- InSc3Al2N6 [P3m1]: PET-OMAD-S (machine-learned potential) single-crystal elastic constant C44 38.34 GPa